DFT results

When Zr transport along the coincidence interface of Cu(111) with TaN(0001) of WC type, N-terminated (commensurate 4:3 interface supercell, rotated 30°, TaN strained -0.6%/-0.6%) is calculated with r2SCAN (remark: this method missed its lab check; an idealized interface; may depend on the cell's width), the E_m(Zr_Cu–V_Cu) along [-101] is 1.51 eV and the E_m(Zr_Cu–V_Cu) along [1-21] is 1.51 eV.